DFT results

* HgZnS2, (100) film, about 10 Å thick (on the ordered crystal's own axes): HISS+SOC theoretical smallest valence-to-conduction band gap at the same k-point 2.697 eV
* (001)-oriented Fr2HgF2Cl2 surface in #139, 8.0 Å thick layer: HISS theoretical smallest valence-to-conduction band gap at the same k-point 5.773 eV
* (110)-oriented Ga2GeSe surface in #122, 4.0 Å thick layer: HISS theoretical smallest valence-to-conduction band gap at the same k-point 2.228 eV
* YAlCO in P63mc: DFT (PBEsol) theoretical smallest valence-to-conduction band gap at the same k-point 2.115 eV
* (11-20)-oriented InBiTe2 surface in #160, 8.8 Å thick layer: HISS theoretical smallest valence-to-conduction band gap at the same k-point 1.395 eV
* (11-20)-oriented CdGaSbTe surface in #160, 4.4 Å thick layer: DFT (PBEsol) theoretical smallest valence-to-conduction band gap at the same k-point 1.732 eV
* (11-20)-oriented SrTiSb2 surface in #166, 8.2 Å thick layer: HSE06 hybrid DFT theoretical smallest valence-to-conduction band gap at the same k-point 0.531 eV
* (100)-oriented ordered In0.4Ga0.6Sb surface in #119, 4.4 Å thick layer: HSE06 hybrid DFT theoretical smallest valence-to-conduction band gap at the same k-point 1.286 eV [experiment: bulk In0.4Ga0.6Sb (alloy, F-43m): band gap 0.4 eV (polycrystal, 300 K, electrical and optical)]